Simulation summary

## GaF3(01-12) (5-fold-coordinated site), reaction Ga* + F* + HI(g) → GaI* + HF(g) at a top Ga atom (originally bonded to 5 F), periodic surface cell, 2.01 nm² in area
HSE06-D3(BJ)//r²SCAN+rVV10 results
remark: not checked against measurements; a state may be metastable
reaction energy of the ligand's uptake: -0.49 eV

## (100) surface of LiF, ligand transfer F* + AlCl(CH3)2 → CH3* + AlFCl(CH3), which hands CH3 to a top Li atom (originally bonded to 5 F), periodic surface cell, 1.18 nm² in area
ωB97M-V//r²SCAN+rVV10 results
remark: not checked against measurements
adsorption energy before reaction (negative if bound): -1.38 eV
reaction energy (from the separated reactants to the separated products): 1.62 eV
reaction energy (from the separated reactants to the adsorbed products, before desorption): 0.04 eV
desorption energy of the gaseous product: 1.58 eV

## bare W(110), (tert-butylimido)tris(dimethylamido)tantalum adsorbed, 1.13 nm² cell
transition-state theory on optB88-vdW//r²SCAN+rVV10 results
remark: not checked against measurements
Arrhenius activation energy of molecular desorption (250 °C): 3.99 eV
log10 of the rate constant of molecular desorption in s⁻¹ (150 °C): -23.6
log10 of the rate constant of molecular desorption in s⁻¹ (250 °C): -14.5
log10 of the rate constant of molecular desorption in s⁻¹ (350 °C): -8.3
log10 of the rate constant of molecular desorption in s⁻¹ (450 °C): -3.9

## fluorine-terminated m-HfO2(-111) with a F surface density of 18.3 nm⁻², reaction Hf(NMe2)2* + 2 F* → Hf vacancy + HfF2(NMe2)2(g) at a top Hf atom (originally bonded to already come out onto the surface, 6.3 Å from its site, and has 6 F), 1.31 nm² supercell with the surface rebuilt
HSE06-D3(BJ)//r²SCAN+rVV10 results
remark: not checked against measurements; the surface has many rebuilt forms, and lower ones may exist; the surface is metastable, as it has a lower form
desorption energy of the etch product: 2.83 eV

## gaseous MoCl3(NH2)2
PBE0-D3(BJ) results
dipole moment: 1.97 D
HOMO energy: -7.28 eV
theoretical HOMO-LUMO gap: 2.99 eV
zero-point energy: 149.4 kJ/mol
standard entropy at 298 K: 400 J/(mol K)
harmonic wavenumber of the strongest infrared band: 489 cm-1

## dissociation of adsorbed HCO into adsorbed CH and O on Co/Si-terminated CoSi(100) at a preadsorbed Si coverage of 13.7 nm⁻², slab area 1.17 × 10⁻¹⁴ cm² per cell
harmonic transition-state theory on rev-vdW-DF2 results
remark: this method missed its lab check on clean surfaces' barriers; the surface itself rearranges; the barrier may be far too high, as the path may not begin at the reactant's lowest pose
log10 of the forward rate constant in s⁻¹ (200 °C): -1.4
log10 of the forward rate constant in s⁻¹ (300 °C): 1.2
log10 of the forward rate constant in s⁻¹ (400 °C): 3.0

## tetragonal Hf0.5Zr0.5O2 (P42/nmc) whose cation sites are 12.5% Al and 6.25% Ce and whose O sites are 3.12% vacant for charge compensation, unstressed, disorder represented by a single Hf13Zr13Al4Ce2O62 quasirandom cell
DFT-HSE06 results
remark: the same calculation in r2SCAN+rVV10 missed its lab check; the tetragonal cell is distorted, and is tetragonal only on average
mean static permittivity (at fixed strain): 26.0
lowest principal static permittivity (at fixed strain): 20.8
middle principal static permittivity (at fixed strain): 26.4
highest principal static permittivity (at fixed strain): 30.9

## SiCl2 adsorbate on a bare m-HfO2(-111) slab, associative (non-dissociative) adsorption at 0.76 nm⁻²
ωB97M-V//r²SCAN+rVV10 results
remark: not checked against measurements; a bond of the surface opens
adsorption energy (negative if bound): -1.12 eV